Computed values

With HSE06 hybrid DFT, we obtain for a F4̄3m SiGe (110)/F4̄3m GaP (110) stack (remark: not checked against measurements) a conduction offset (film less substrate) of -0.36 eV.
Calculations on Se vacancy in Mg4CdSe5 (P3m1) (site 1a at 0 0 0.72) with HSE06 hybrid DFT yield a transition level above valence band (+2/0) of 1.27 eV and a transition level below conduction band (+2/0) of 1.35 eV.
Calculations on Hf2Ru3Sb2 (R3m) with HSE06+SOC yield a undoped Seebeck coefficient with scattering by density of states (600 K) of 862 μV/K and a undoped Seebeck coefficient with scattering by density of states (900 K) of 573 μV/K.
Calculations on Nb substituting for Ti in titanite (TiCaSiO₅) (C2/c, #15) with r²SCAN with HSE06 band edges (remark: further charges may be stable) yield a classical barrier to nonradiative capture (hole capture at charge 0) of 2.38 eV.
Calculations on ordered K₀.₅Na₀.₅O₂ (P2/c, #13) with r²SCAN shifted to the HSE06 gap yield a calculated onset above band gap of 0.01 eV, an onset of direct absorption at 10 per μm of 2.61 eV, a direct absorption at 589 nm of 0.00 per μm and an efficiency of an ideal solar cell 0.5 μm thick by direct absorption of 11.0 %.
Calculations on Ni9Rh2Cu (P4/mmm) with r²SCAN+SOC yield an orbital moments (spins along c, Rh) of 0.070 μB, an orbital moments (spins along c, Cu) of 0.001 μB, an orbital moments (spins along a, Rh) of 0.076 μB and an orbital moments (spins along a, Cu) of 0.002 μB.
With r²SCAN with HSE06 band edges, we obtain for Ni substituting for Mg in MgGeN₂ (I4̄2d, #122) a transition level above valence band (+2/+1) of 0.06 eV.
With r²SCAN with HSE06 band edges, we obtain for N substituting for O in TbPO₄ (I4₁/amd, #141) (at the chemical potential limit most favorable to the defect) a formation energy with Fermi level in mid gap of 1.29 eV.
Calculations on amorphous Sn8Se92 with r²SCAN with HSE06's shift (remark: a learned potential made the glass) yield a refractive index at 1550 nm of 2.687.
Calculations on AuLiI₄ (P2₁/c, #14) with r²SCAN+rVV10 yield a quadrupole coupling size (Au) of 62.6 MHz and a highest NQR line (Au) of 33.9 MHz.
Calculations on TiV2Ru3 (P4/mmm) with r2SCAN meta-GGA yield a states at the Fermi level per eV per atom of its element (Ti 3d) of 0.44, a states at the Fermi level per eV per atom of its element (V 3d) of 1.24 and a states at the Fermi level per eV per atom of its element (Ru 4d) of 0.35.
Calculations on YAg7F12 (P-1) with r2SCAN meta-GGA yield a mean electron effective mass of 25.00 electron masses.
With r2SCAN meta-GGA, we obtain for Al₁₆Pt₇Hf₆ (Fm3̄m, #225) a lowest plasmon of 17.84 eV.
With r²SCAN+rVV10, we obtain for VCuO₄ (Imma, #74) (T/K = 600) a median speed (heat carriers along the best direction) of 3.5 km/s and a median lifetime (heat carriers along the best direction) of 0.95 ps.
With HSE06 hybrid DFT, we obtain for Cl on S's site in Cu10Te4S13 (Cm) (site 4b at 0.37 0.37 0.52) (remark: further charges may be stable) a transition level above valence band (0/-1) of 0.82 eV and a transition level below conduction band (0/-1) of 0.43 eV.
With HSE06+SOC, we obtain for electrons in Bi3O4Cl (C2/c) a Seebeck coefficient at 300 K (doping 1e+21 per cm³) of -29 μV/K.
Calculations on C2/m Ni₃Sn₄ (100)/Pnma LaBO₃ (100) with r²SCAN+rVV10 yield an interface dipole of 1.12 eV.
Calculations on a GeBi₂Te₄/Sb₂Te₂Se heterobilayer with HSE06 with a spin-orbit shift yield a calculated lower sheet's gap of 0.762 eV and a calculated upper sheet's gap of 0.532 eV.
Calculations on SrNiN (P4/mmm) with r2SCAN meta-GGA yield a volume of 17.1 Å³ per atom.
With r²SCAN+SOC, we obtain for CuPt₄Co (P4/mmm, #123) an orbital moments (spins along c, Co) of 0.075 μB and an orbital moments (spins along [110], Co) of 0.040 μB.
Calculations on stannite-type SnZnAg₂S₄ with GW (G0W0 from r²SCAN) yield a calculated least direct gap of 1.55 eV, a calculated band gap with spin-orbit coupling of 1.53 eV and a calculated least direct gap with spin-orbit coupling of 1.53 eV.
Calculations on Fe substituting for Ca in Ca₅Si₂N₆ (C2/m, #12) (Wyck. 4i, x/a = 0.09, y/b = 0, z/c = 0.71) with r²SCAN with HSE06 band edges yield a transition level below conduction band (-1/-2) of 0.10 eV.
With r2SCAN meta-GGA, we obtain for Au-197 Moessbauer spectrometry of AlAu₂Ti₃ (P4/mmm, #123) a quadrupole splitting (Au) of -2.17 mm/s, a field gradient Vzz (Au) of -20.5 ×10²¹ V/m² and a field gradient's asymmetry (Au) of 0.00.
With r²SCAN+rVV10, we obtain for Ga₂InSb₃ (Cc, #9) a rms displacement at 298 K (In, a) of 0.116 Å, a rms displacement at 298 K (In, b) of 0.116 Å, a rms displacement at 298 K (In, c) of 0.118 Å, a rms displacement at 298 K (Ga, a) of 0.111 Å, a rms displacement at 298 K (Ga, b) of 0.110 Å and a rms displacement at 298 K (Ga, c) of 0.110 Å.
With r2SCAN meta-GGA, we obtain for the 197Au Mössbauer spectrum of La3AuGa2 (P4/mmm) a quadrupole splitting (Au) of -0.24 mm/s, a field gradient Vzz (Au) of -2.27 ×10²¹ V/m² and a field gradient's asymmetry (Au) of 0.00.
Calculations on LaScMn2Si2C (Cm) with r²SCAN+SOC yield an orbital moments (spins along [0.62 0 1], Sc) of 0.003 μB and an orbital moments (spins along b, Sc) of 0.000 μB.
With HSE06 hybrid DFT, we obtain for Cr substituting for Zn in ordered RbZnAs₀.₅P₀.₅ (P6̄m2, #187) (Wyckoff position 1c at (1/3, 2/3, 0)) a transition level above valence band (0/-1) of 1.00 eV and a transition level below conduction band (0/-1) of 0.18 eV.
Calculations on electrons in La4SiO8 (Pnma) with r²SCAN+SOC (remark: The electrons are so heavy that they may hop rather than move in bands, which the calculation assumes) yield a highest power factor over relaxation time (300 K) of 9.5 ×10¹⁰ W/(m K² s), a highest power factor over relaxation time (600 K) of 15 ×10¹⁰ W/(m K² s) and a highest power factor over relaxation time (900 K) of 16 ×10¹⁰ W/(m K² s).
With r2SCAN meta-GGA, we obtain for IrMn₃Nb₂ (P6₃/mmc, #194) a field gradient Vzz (Ir) of -6.62 ×10²¹ V/m², a field gradient's asymmetry (Ir) of 0.07, a quadrupole coupling size (Ir) of 131 MHz and a highest NQR line (Ir) of 65.4 MHz.
With r2SCAN meta-GGA, we obtain for KAu2O4 (I41/a) a quadrupole coupling size (Au) of 214 MHz and a highest NQR line (Au) of 109 MHz.
Calculations on Au-197 Moessbauer spectrometry of AuSc₂S (Cmcm, #63) with r2SCAN meta-GGA yield a quadrupole splitting (Au) of -3.35 mm/s, a field gradient Vzz (Au) of -30.7 ×10²¹ V/m² and a field gradient's asymmetry (Au) of 0.42.
With r2SCAN meta-GGA, we obtain for Au₂Ag₃Y₄ (P3̄m1, #164) a field gradient Vzz (Au) of 6.08 ×10²¹ V/m², a field gradient's asymmetry (Au) of 0.00, a quadrupole coupling size (Au) of 80.4 MHz and a highest NQR line (Au) of 40.2 MHz.